Simulation summary

r2SCAN predicts that tetragonal (P42/nmc) HfO2 with La on 6.25% of the cation sites and Ta on 6.25% of the cation sites (clamped to the polar phase's (001) plane at -2% biaxial strain, in its own lowest orientation, one quasi-random Hf28La2Ta2O64 cell) (remark: the same calculation in r2SCAN+rVV10 missed its lab check; the tetragonal cell is distorted, and is tetragonal only on average) has an energy difference from the polar Pca2_1 film, E − E_film(Pca2_1) of 15.8 meV per formula unit.

r2SCAN+rVV10 gives P42/nmc-phase Hf₀.₅Zr₀.₅O₂ whose cation sites are 3.12% Sr and whose O sites are 1.56% vacant, the vacancies compensating the dopant (on a (001) polar-phase template at 0% epitaxial strain, in its own energetically favored orientation, one Zr₁₆Hf₁₅SrO₆₃ quasirandom configuration) (remark: this method missed its lab check; the tetragonal cell is distorted, and is tetragonal only on average) an energy difference from the polar Pca2_1 film, E − E_film(Pca2_1) of 40.2 meV per formula unit.

LDA predicts that Gd-doped monoclinic HfO₂ (P21/c) with Gd on 6.25% of cation sites and charge-compensating vacancies on 1.56% of O sites (on a (001) polar-phase template at -2% epitaxial strain, in its own energetically favored orientation, one Hf₃₀Gd₂O₆₃ quasirandom configuration) (remark: not checked against measurements) has an energy difference from the polar Pca2_1 film, E − E_film(Pca2_1) of -16.3 meV per formula unit.

r2SCAN predicts that monoclinic (P21/c) Hf0.5Zr0.5O2 with Ga on 12.5% of the cation sites and compensating vacancies on 3.12% of the O sites (clamped to the polar phase's (111) plane at +2% biaxial strain, in its own lowest orientation, one quasi-random Hf14Zr14Ga4O62 cell) (remark: not checked against measurements; the polar phase is strongly distorted) has an energy difference from the polar Pca2_1 film, E − E_film(Pca2_1) of 2.3 meV per formula unit.

r2SCAN gives antipolar orthorhombic (Pbca) Hf0.5Zr0.5O2 with Ba on 6.25% of the cation sites and compensating vacancies on 3.12% of the O sites (clamped to the polar phase's (001) plane at -2% biaxial strain, in its own lowest orientation, one quasi-random Hf15Zr15Ba2O62 cell) (remark: not checked against measurements) an energy difference from the polar Pca2_1 film, E − E_film(Pca2_1) of -50.3 meV per formula unit.

r2SCAN predicts that polar orthorhombic (Pca21) HfO2 with La on 6.25% of the cation sites and Nb on 6.25% of the cation sites (clamped to the polar phase's (001) plane at -2% biaxial strain, in its own lowest orientation, one quasi-random Hf28La2Nb2O64 cell) (remark: not checked against measurements) has an energy difference from the polar Pca2_1 film, E − E_film(Pca2_1) of -20.6 meV per formula unit.

PBEsol gives the nonpolar orthorhombic Pbcn polymorph of HfO₂ at an Ti cation fraction of 12.5% (on a (001) polar-phase template at -2% epitaxial strain, in its own energetically favored orientation, one Hf₂₈Ti₄O₆₄ quasirandom configuration) (remark: not checked against measurements) an energy difference from the polar Pca2_1 film, E − E_film(Pca2_1) of -9.5 meV per formula unit.

LDA predicts that P42/nmc tetragonal Hf₀.₅Zr₀.₅O₂ containing 12.5% titanium on the metal sites (on a (001) polar-phase template at +2% epitaxial strain, in its own energetically favored orientation, one Hf₁₄Zr₁₄Ti₄O₆₄ quasirandom configuration) (remark: the same calculation in r2SCAN+rVV10 missed its lab check; the tetragonal cell is distorted, and is tetragonal only on average) has an energy difference from the polar Pca2_1 film, E − E_film(Pca2_1) of 7.2 meV per formula unit.

LDA predicts that P42/nmc-phase Hf₀.₅Zr₀.₅O₂ whose cation sites are 3.12% Ba and whose O sites are 1.56% vacant, the vacancies compensating the dopant (on a (111) polar-phase template at +2% epitaxial strain, in its own energetically favored orientation, one Zr₁₆Hf₁₅BaO₆₃ quasirandom configuration) (remark: the same calculation in r2SCAN+rVV10 missed its lab check; the tetragonal cell is distorted, and is tetragonal only on average) has an energy difference from the polar Pca2_1 film, E − E_film(Pca2_1) of 23.6 meV per formula unit.

r2SCAN gives cation-codoped polar orthorhombic HfO₂ containing Al (6.25% of cation sites) and Nb (6.25% of cation sites) (on a (001) polar-phase template at 0% epitaxial strain, in its own energetically favored orientation, one Hf₂₈Al₂Nb₂O₆₄ quasirandom configuration) (remark: not checked against measurements) an energy difference from the polar Pca2_1 film, E − E_film(Pca2_1) of 0.0 meV per formula unit.